DFT results

DFT-PBEsol run on γ-germanium nitride (space group Fd-3m), indium-for-germanium substitution (4-fold site), 1 in 12 (remark: doubtful: the moment doesn't fit the electron count, so bands are partly filled on this k-mesh) finished: total spin magnetic moment of the cell = 0.824 μ_B, largest local magnetic moment (spin contribution) = 0.043 μ_B
RPBE+D3 run on AlGa5P3As3 (space group Pm), neutral phosphorus vacancy defect (site 1 of 3), 24-atom cell (remark: doubtful: the moment doesn't fit the electron count, so bands are partly filled on this k-mesh) finished: total spin magnetic moment of the cell = 0.778 μ_B, largest local magnetic moment (spin contribution) = 0.077 μ_B
DFT (LDA) run on ordered Ge1.5Si1.5N4 (space group P-6), carbon-for-nitrogen substitution (next to 3 Si), 6.25% C finished: total spin magnetic moment of the cell = 1 μ_B, largest local magnetic moment (spin contribution) = 0.227 μ_B
DFT-r2SCAN run on CoRu6Mo3 (space group P3m1), chromium-for-molybdenum substitution (site 1 of 3), 16.7% Cr (remark: doubtful) finished: total spin magnetic moment of the cell = 5.887 μ_B
DFT-PBE run on ordered Ga0.75Al0.25N (space group Pmc21), magnesium-for-aluminum substitution, 1 in 4 (remark: doubtful: the moment doesn't fit the electron count, so bands are partly filled on this k-mesh) finished: total spin magnetic moment of the cell = 0.506 μ_B, largest local magnetic moment (spin contribution) = 0.066 μ_B
DFT (LDA) run on Na2SiO3 (space group Cmc21), N substituting for O (4-fold site), 1 in 18 finished: total spin magnetic moment of the cell = 1 μ_B, largest local magnetic moment (spin contribution) = 0.402 μ_B
DFT-PBE run on SnMg2GeN4 (space group Pc), carbon-for-nitrogen substitution (site 4 of 4), 6.25% C finished: total spin magnetic moment of the cell = 0.999 μ_B, largest local magnetic moment (spin contribution) = 0.338 μ_B
PBE+D3(BJ) run on Sn2Hf2S3Se5 (space group Pm), chlorine-for-selenium substitution (site 2 of 5), 1 in 10 (remark: doubtful) finished: total spin magnetic moment of the cell = 0.370 μ_B, largest local magnetic moment (spin contribution) = 0.059 μ_B